- ZrHf2C2 in Immm: r2SCAN+D3(BJ) N(E) within ~0.2 eV of E_F 0.418 states/eV per atom
- HfIr2Ga in I4/mmm, -2.4% biaxial strain in the (001) plane, other dimensions held: PBEsol N(E) within ~0.2 eV of E_F 0.247 states/eV per atom, mean Fermi velocity ⟨v_F⟩ 8.565 10⁵ m/s, strain energy E_s 30.74 meV/atom, avg. in-plane stress (+ = tension) -14.01 GPa
- ScPb in Cmcm: MGGAC N(E) within ~0.2 eV of E_F 0.556 states/eV per atom, mean Fermi velocity ⟨v_F⟩ 4.778 10⁵ m/s
- RuNbCN in Amm2: HISS N(E) within ~0.2 eV of E_F 0.342 states/eV per atom
- Mg2Y2LuIn in P-3m1, +0.75% biaxial strain in the (0001) plane: OFR2 N(E) within ~0.2 eV of E_F 0.782 states/eV per atom, strain energy E_s 1.111 meV/atom, avg. in-plane stress (+ = tension) 1.060 GPa
- HfAu5Al in P4/mmm, on the lattice of HfPt5Al: r2SCAN N(E) within ~0.2 eV of E_F 0.521 states/eV per atom
- Ag3BiTe4 in C2/m: TM N(E) within ~0.2 eV of E_F 0.383 states/eV per atom
- Cu2ZnSnSe3Te in Cm: LDA N(E) within ~0.2 eV of E_F 0.106 states/eV per atom
- V5Pt in Cmmm: PBEsol+SOC N(E) within ~0.2 eV of E_F 0.852 states/eV per atom
- BaCdAg2Zn in F222: BEEF-vdW N(E) within ~0.2 eV of E_F 0.479 states/eV per atom
- LaCuO in P4/nmm: HISS N(E) within ~0.2 eV of E_F 0.181 states/eV per atom
- Ba2MgIn3 in Cm, -0.75% biaxial strain in the (001) plane: r2SCAN N(E) within ~0.2 eV of E_F 0.480 states/eV per atom, strain energy E_s 0.805 meV/atom, avg. in-plane stress (+ = tension) -0.555 GPa
- MgAgAl in Cmcm, on the lattice of MgCuAl: optB88-vdW N(E) within ~0.2 eV of E_F 0.263 states/eV per atom
- TiNbVN3 in Cm: HSE06 N(E) within ~0.2 eV of E_F 0.463 states/eV per atom
- VPt3Zn2 in P4/mmm: HSE06 N(E) within ~0.2 eV of E_F 0.381 states/eV per atom, modulus of rigidity (Hill average) 89.57 GPa, VRH Young's modulus 235.1 GPa, elastic constant C11 388.8 GPa, elastic constant C12 103.3 GPa, elastic constant C13 154.3 GPa
- AuAg3 in P63/mmc: r2SCAN N(E) within ~0.2 eV of E_F 0.274 states/eV per atom
- YPb2 in Cmcm, +0.75% biaxial strain in the (100) plane: LDA N(E) within ~0.2 eV of E_F 0.488 states/eV per atom
- Ga2Al2N3As in P3m1, +1% biaxial strain in the (0001) plane: optB88-vdW N(E) within ~0.2 eV of E_F 0.113 states/eV per atom
- V3PtN in Pm-3m: LAK N(E) within ~0.2 eV of E_F 0.915 states/eV per atom
- SrCaIr2Si2 in P4mm: MS-PBEl N(E) within ~0.2 eV of E_F 0.495 states/eV per atom
- Zr2PdZn3In2 in P-4m2: HSE06 N(E) within ~0.2 eV of E_F 0.334 states/eV per atom
- CoNiIr4 in P4/mmm: LDA N(E) within ~0.2 eV of E_F 1.276 states/eV per atom, degree of spin polarisation around E_F -1.07 %, maximum local spin moment 1.108 Bohr magnetons
- Au3InAl2 in P4/mmm: optB88-vdW N(E) within ~0.2 eV of E_F 0.361 states/eV per atom
- W2ZnSi3 in P4mm: PBEsol N(E) within ~0.2 eV of E_F 0.623 states/eV per atom, modulus of rigidity (Hill average) 94.04 GPa, VRH Young's modulus 245.1 GPa, elastic constant C11 260.1 GPa, elastic constant C12 224.8 GPa, elastic constant C13 127.8 GPa
- Co3Al2Ge2 in Immm, +1% biaxial strain in the (100) plane, other dimensions held: HSE06 N(E) within ~0.2 eV of E_F 0.260 states/eV per atom, strain energy E_s 2.819 meV/atom, avg. in-plane stress (+ = tension) 3.700 GPa
- RhAl3 in P63/mmc: MS-B86bl N(E) within ~0.2 eV of E_F 0.208 states/eV per atom
- TiAu2 in P4/nmm: vdW-DF-C09 N(E) within ~0.2 eV of E_F 0.428 states/eV per atom
- NiZnGaAl in F-43m: PBEsol N(E) within ~0.2 eV of E_F 0.507 states/eV per atom, mean Fermi velocity ⟨v_F⟩ 6.735 10⁵ m/s, intraband plasma frequency ω_p (isotropic average) 6.781 eV, orientation-averaged ρλ product 8.046 10⁻¹⁶ Ω m²
- HfGa2 in P6/mmm: HSE06 N(E) within ~0.2 eV of E_F 0.123 states/eV per atom
- ScV2N3 in Immm: BEEF-vdW N(E) within ~0.2 eV of E_F 0.648 states/eV per atom
- CrN in P-6m2: WC N(E) within ~0.2 eV of E_F 0.669 states/eV per atom, mean Fermi velocity ⟨v_F⟩ 3.481 10⁵ m/s
- AuIn2 in P4/nmm: r2SCAN N(E) within ~0.2 eV of E_F 0.351 states/eV per atom, intraband plasma frequency ω_p (isotropic average) 7.860 eV, ab-plane unscreened plasma frequency 7.980 eV, Drude plasma energy ħω_p along the c axis 7.613 eV, orientation-averaged ρλ product 10.19 10⁻¹⁶ Ω m², in-plane ρλ product 9.815 10⁻¹⁶ Ω m²